DFT results

zinc-blende InP, cadmium-hydrogen pair (Cd_In–H_i), charge 0, C3v symmetry, local vibrational mode: the 3rd highest of 3 found about its light atoms, mostly of atoms other than the defect's H, in a phonon gap; r2SCAN; mode KE fraction on one P (1.41 Å from defect H): 0.79; fraction of the mode's kinetic energy localized on the defect's H atom: 0.02
the reaction Si3H8* → SiH3SiHSiH3* + H* on Si-terminated Mo3Si(110) precovered with 14.8 F per nm², 1.35 nm² cell; RPBE//rev-vdW-DF2 (remark: the surface itself rearranges; the layer rearranges into a lower form than its reference; it may split as it lands; counts from the reactant's rearranged layer; may include a further rebuilding of the surface; the reactant is unbound in this method, so this means little); activation energy (E_a) relative to the adsorbed reactant state: 2.23 eV
Gd-doped wurtzite GaN with Gd on 33.3% of cation sites, biaxially strained (-2%) (0001) film, single Ga32Gd16N48 SQS, coherent polarization reversal through the layered hexagonal phase; LDA (remark: not checked against measurements); polarisation switching barrier: 412.6 meV per formula unit; relative energy of the reversed state (initial state = 0, dopants not redistributed): 3.0 meV per formula unit
3R-MoS2, palladium incorporated on the molybdenum sublattice (PdMo); r2SCAN+rVV10 (remark: this charge state isn't settled); Bader charge on Pd for defect charge state q = +1: 0.36 e; Bader charge on Pd for defect charge state q = 0: 0.36 e; Bader charge on Pd for defect charge state q = -2: 0.35 e
monoclinic HfO2, silicon-tungsten pair (SiHf–WHf), net magnetization 0 μB (q = +2), 1 μB (q = +1); HISS (remark: the host also self-traps holes; such values missed their lab check); vertical luminescence energy for valence-band hole capture, initial defect charge +1: 2.53 eV; vertical excitation energy from the VBM to the defect level, initial charge state +2: 4.53 eV
CO on the clean diamond(100)-(2×1) surface with symmetric dimers, molecular adsorption, coverage 0.99 nm⁻²; r2SCAN+rVV10 (remark: a lower magnetic state wasn't used); minimum C–C bond length, adsorbate to surface: 1.49 Å; largest change in carbon-oxygen bond length on adsorption: 0.056 Å
cubic magnesium zinc selenide MgZn7Se8 (F-43m), gallium incorporated on the magnesium sublattice (GaMg), ordered phase of the alloy; HSE06 + a hydrogenic model with r2SCAN's band mass (remark: the host's gap may be too narrow; this method missed its lab check); (+1/0) level relative to the valence band maximum: 2.47 eV; (+1/0) level's depth below the conduction band minimum: 0.02 eV
TiAlN2 (I41/amd), interstitial S, most stable site, S taken from H2S with release of H2; PBEsol on rescaled r2SCAN geometries (remark: not checked against measurements; the small cell strains the interstitial, raising its energy); solution energy E_sol excluding zero-point energy: 6.12 eV; ΔE_sol (with r2SCAN ZPE correction): 6.06 eV
wurtzite GaN (P63mc), scandium-vacancy pair (ScGa–VGa), charge -1, spin 1, about Cs symmetry, nucleus: N with 3 Ga at 1.92 to 1.93 Å, with the most spin, mean of 2 alike; r2SCAN on HSE06 geometries; ¹⁴N quadrupole coupling constant e²qQ/h: 3.65 MHz; site spin magnetisation (Voronoi-cell integration): 0.792 electrons
polar o-phase (Pca21) Hf0.5Zr0.5O2 (100) film with 6 layers of metal ions and vacuum on both sides, polarization along c, layer-ordered Hf/Zr, 1×2 surface cell, clean faces, 1 Mg on Hf sites and 1 O vacancy per 51 Å², dopants in the second cation layer on the side whose vacuum level was lower in the undoped film; LDA on r2SCAN+rVV10 geometries (remark: not checked against measurements); Mg substitution energy, rocksalt MgO consumed and monoclinic HfO2 produced: 0.708 eV per Mg; vacuum-level offset relative to its undoped value (high-E_vac face minus low-E_vac face, labelled prior to doping): -0.21 eV
bulk AlN (P63mc) in which silicon occupies 2.78% of the aluminum positions (impurity density 1.3×10²¹ cm⁻³), periodic array of neutral dopants, undoped r2SCAN lattice, site symmetry m, no SOC; TASK on r2SCAN geometries (remark: not checked against measurements; another form is close in energy, and other methods may prefer it; one dopant per cell can't show mixed charge states); number of itinerant carriers in the host bands per dopant: 0.00
boundary diffusion of Ge in hcp Ru along the (10-12)[1-210] symmetric tilt boundary; r2SCAN (remark: this method missed its lab check); segregation energy referenced to the solute's lowest-energy site in bulk Ru (negative values favor segregation): -0.83 eV
Al-doped rutile TiO2 with 1 Al replacing Ti and 1 interstitial H per 8 formula units, most energetically favorable configuration examined, (101) film epitaxially constrained to the IrO2 lattice, symmetry P1, ideal rutile parent-cell axes; LDA (remark: not checked against measurements; for one orientation of the dopants; the film keeps a shear from its dopants' order); unit-cell edge length a: 4.661 Å; unit-cell edge length b: 4.366 Å; length of lattice vector c: 2.919 Å
diamond cubic Si (Fd-3m), Zn on Si's site next to interstitial Li, charge 0, spin 1/2, about C1 symmetry, nucleus: Si with 4 Si at 2.36 to 2.37 Å, 5.91 Å from the atom with the most spin; PBEsol on HSE06 geometries (remark: probably depends on the cell's size; the isotropic part lacks core polarization); ²⁹Si Fermi contact term: -5.29 MHz; axial component b of the ²⁹Si hyperfine tensor (A∥ = a + 2b): -3.57 MHz
F diffusion toward the bulk at the Ti(0001) surface, 1.9 F atoms per nm², from the lowest-energy adsorption site to the lowest-energy subsurface site at depth ≤ 2.15 Å; r2SCAN+rVV10 on rescaled rev-vdW-DF2 geometries (remark: not checked against measurements; magnetic, but relaxed without spin); overall energy barrier without zero-point correction: 2.79 eV
inward diffusion of O at the Si-terminated PtSi(011) surface, axes b < a < c, 1.3 O atoms/nm², from its most stable site on the surface to that up to 2.37 Å deep; RPBE + harmonic transition-state theory on rescaled rev-vdW-DF2 geometries and vibrations (remark: not checked against measurements; metastable, as a structure with a displaced host atom lies lower; the saddle leads to a state with a displaced host atom); decimal logarithm of the rate constant k in reciprocal seconds at 200 °C: -17.3; decimal logarithm of the rate constant k in reciprocal seconds at 300 °C: -12.2; decimal logarithm of the rate constant k in reciprocal seconds at 400 °C: -8.6
Sn on Zn's site near the interface of amorphous Al2O3 on amorphous InGaZn4O7, 1.4 Å into the amorphous InGaZn4O7 from interface 2, at a site bonded to 4 O; HSE06 (remark: one site in one model; a metastable level; the glass itself may hold the carrier; this method missed its lab check); (+1/0) charge transition level above the a-InGaZn4O7 VBM: 1.76 eV; E_CBM(a-InGaZn4O7) − ε(+1/0): 0.71 eV; (+1/0) charge transition level above the a-Al2O3 VBM: 1.90 eV; E_CBM(a-Al2O3) − ε(+1/0): 3.54 eV
trigonal vanadium nitride V2N (P-31m), silicon diffusion by exchange with a vacancy, on the V sublattice, in a pair with one V vacancy; optB86b-vdW on r2SCAN geometries (remark: not checked against measurements); solute–vacancy binding enthalpy at 0 K (positive when the pair is bound): 0.61 eV
CHOH(ads) on HfN(100) with Hf/N termination; RPBE//rev-vdW-DF2 (remark: the same calculation in rev-vdW-DF2 missed its lab check); formation energy (gas-phase references: CH4, H2O, H2): 2.52 eV
cubic GaAs, interstitial tantalum (Ta_i), charge +2, spin 3/2, about Td symmetry, nucleus: Ta with 4 Ga at 2.67 to 2.68 Å and 6 As at 2.84 Å, part of the defect and with the most spin; DD-PBE0 on HSE06 geometries (remark: transition-metal guests' couplings missed their lab check; the orbital term is left out, and may be large; the isotropic part lacks core polarization); A_dip(¹⁸¹Ta) (A∥ = A_iso + 2A_dip): 0.00 MHz
C_2O≡Si• center near the SiO2/3C-SiC(001) interface, 0.8 Å into the 3C-SiC from interface 1, total charge 0, reaction: Si• + H2O → Si-OH + H; r2SCAN+rVV10 + transition-state theory with a kT/h prefactor (remark: one path at one site in one model; the bonds that change differ from those named; a higher saddle may be missing; more than one step, with one saddle converged; not checked against measurements); log10(k_forward [s⁻¹]), ZPE included, at 125 °C: -13.5; log10(k_forward [s⁻¹]), ZPE included, at 400 °C: -2.5
cubic Y2O3 (Ia-3), Si on Y's site, on the Y site with 6 O neighbours at a mean 2.28 Å, net spin 0 μB at charge -1 and 1 μB at charge -2, in a metastable form at charge -2; DD-r2SCAN (remark: it has rearranged away from the named sites; from an extrapolated curve; such values missed their lab check); reorganisation energy λ for q = -2, starting at the q = -1 equilibrium geometry: 1.15 eV; S_HR in charge state -2, from the geometry of charge state -1: 31
zinc-blende GaP, oxygen-vacancy pair (OP–VGa), spin-1/2 center with charge -1 and roughly C1 symmetry; r2SCAN on HSE06 geometries; total spin-up minus spin-down population of the Ga atoms: 0.10 electrons; total spin-up minus spin-down population of the O atoms: 0.00 electrons; total spin-up minus spin-down population of the P atoms: 0.90 electrons
interstitial O near the interfaces of the Hf0.5Zr0.5O2/SiO2 stack on Si(001), 3.3 Å into the amorphous Hf0.5Zr0.5O2 from interface 3, the second interface of SiO2 with Hf0.5Zr0.5O2, bonded to 1 Hf + 2 Zr at charge -2; HSE06 (remark: one site in one model; the defect moves or rebonds away from this site); spin-only total magnetic moment of the supercell, charge state -2: 0.00 Bohr magnetons; shortest bond distance from the O atom, to a neighbouring Zr, charge state -2: 2.065 Å; partial charge of the oxygen atom from intrinsic atomic orbitals, charge state -2: -0.78 e
silicon-rich hydrogenated amorphous silicon nitride (SiN:H) with 13% H (modelled as Si52N56H16), reaction Si-Si + NH3 → Si-NH2 + H-Si of one molecule with one Si-Si bond, at one 2.37 Å bond picked as typical, with the attacked Si bonded to 2 N and 2 Si, and the leaving Si to 1 H, 2 N and 1 Si at angles of 100°, 114° and 119° to the bond; r2SCAN+rVV10 (remark: this method missed its lab check on reaction energies; the glass is a bond-switching model; other bonds change too); E(product) − E(empty glass) − E(free molecule): 0.66 eV
a-InGaZnO (In:Ga:Zn = 2:1:2), O atom (bonded to 1 In, 1 Ga and 2 Zn; 3.02 Å from the defect) at an O vacancy (charge 0; the missing O was bonded to 2 In and 1 Ga; nearest metals In at 1.5 Å, In at 2.0 Å, Ga at 2.1 Å, Ga at 3.2 Å and Zn at 3.4 Å); HSE06 on r2SCAN geometries (remark: such values missed their lab check; a learned potential made the glass); C_Q (e²qQ/h) of ¹⁷O: 1.77 MHz
In-Ga-O in the amorphous phase (In:Ga at. ratio 1:2), O atom (bonded to 3 In and 1 Ga; 2.69 Å from the defect) at an O vacancy (charge 0; the missing O was bonded to 3 In and 1 Ga; nearest metals Ga at 1.8 Å, In at 2.0 Å, In at 2.0 Å, In at 2.8 Å and In at 3.6 Å); LAK on r2SCAN geometries (remark: such values missed their lab check; a learned potential made the glass); C_Q (e²qQ/h) of ¹⁷O: 2.51 MHz
SiH2I2* → SiHI2* + H* step on Si-terminated NiSi2(111) at a PF3 precoverage of 1.7 nm⁻², 1.15 nm² surface supercell; r2SCAN+rVV10//rev-vdW-DF2 (remark: the same calculation in rev-vdW-DF2 missed its lab check on clean surfaces' barriers; an adsorbed state may be short-lived); activation energy (E_a) relative to the adsorbed reactant state: 0.57 eV; reverse barrier height, E_b,rev, from products at infinite separation on the surface: 1.79 eV
reaction ZrCpCl3* → ZrCpCl2* + Cl* on Si-terminated ZrSi2(021) (axes c < a < b); harmonic transition-state theory on RPBE//rev-vdW-DF2 (remark: the barrier may be too low, as DFT didn't follow the whole path); log10(k_rev/s⁻¹) at 300 °C, per site at unit coverages: 4.7; log10 of the reactive uptake coefficient per gas-surface collision at T = 300 °C: -8.4
InGaZnO4 (R3m) with Lu on 11.1% of the Zn sites (1.4×10²¹ cm⁻³), crystal with Ga and Zn in separate layers, periodic array of neutral dopants, at the undoped r2SCAN lattice, no spin-orbit coupling; r2SCAN (remark: not checked against measurements); free electrons per dopant: 1
In-Ga-O in the amorphous phase (In:Ga at. ratio 3:1), hydroxyl's O at interstitial H (charge +1); LAK ΔSCF on r2SCAN geometries (remark: a learned potential made the glass; some sites aren't minima in HSE06; some sites include a lasting rearrangement of the glass); 1σ width of the O 1s core-level shift (CLS) distribution for 33 sites: 0.38 eV
BSG oxide with a 4:15 B-to-Si atomic ratio (simulation cell Si30B8O72), one He atom, at one cell's bottleneck, in a ring of 8 Si, 3 B and 11 O atoms, centred 1.99 Å from the nearest atom of the undisturbed glass, closest contact He to O 2.34 Å; rev-vdW-DF2 on r2SCAN+rVV10 geometries (remark: not checked against measurements; the glass is a bond-switching model); energy barrier for permeation from the gas phase to the highest saddle point on the most favourable path through the glass: 0.24 eV; migration energy E_m (deepest site to the peak of the lowest-barrier path across the glass): 0.30 eV